DFT results

PET-OMat-S (machine-learned potential) predicts that Mn2Co3Ga (Cmmm, No. 65) has a shear modulus (Hill average) of 89.40 GPa, a Young's modulus (Hill average) of 233.2 GPa, a Poisson's ratio (Hill average) of 0.304, a longitudinal speed of sound in a polycrystal of 6.111 km/s, a transverse speed of sound in a polycrystal of 3.241 km/s and an elastic Debye temperature of 476.5 K.
PET-MAD-S 1.6+D3(BJ) (machine-learned potential) predicts that KBaHgSb (F-43m, No. 216) has a longitudinal speed of sound in a polycrystal of 2.616 km/s, a transverse speed of sound in a polycrystal of 1.452 km/s and an elastic Debye temperature of 147.0 K.
DFT-r2SCAN predicts that ScInN2 (P4/nmm, No. 129) has a mean electron effective mass of 0.35 m_e.
OFR2 gives SrMg2PtIn (I4mm) a density of states within about 0.2 eV of the Fermi level of 0.524 states/eV per atom.
PET-MAD-S 1.6 (machine-learned potential) predicts that BaAl2AgGe (I4mm, No. 107) has an elastic constant C44 of 54.21 GPa, a Poisson's ratio (Hill average) of 0.215, a longitudinal speed of sound in a polycrystal of 4.511 km/s, a transverse speed of sound in a polycrystal of 2.717 km/s and an elastic Debye temperature of 315.8 K.
DFT (LDA) predicts that MgYNO (Pmc2_1, No. 26) has a formation energy of -2.39 eV/atom.
BEEF-vdW gives MnSc2S2Se2 (P1, No. 1) a volume of 28.0 Å³/atom.
DFT (LDA) gives Sr2AuP (R-3m, No. 166) a volume of 28.9 Å³/atom.
SCAN+rVV10 predicts that AuCoP (F-43m, No. 216) has a net magnetic moment of 0.50 μB/atom.
HISS predicts that Ge (P-62m, No. 189) (remark: doubtful: differences from other cells or methods may come from unequal k-meshes, smearings or other settings) has a density of states within about 0.2 eV of the Fermi level of 0.397 states/eV per atom.
DFT-PBEsol predicts that B2SiGe3P2 (C2, No. 5) has a mean electron effective mass of 0.31 m_e.
DFT-PBEsol predicts that Rh4Sn3Pb5 (P-43m, No. 215) has a volume of 22.7 Å³/atom.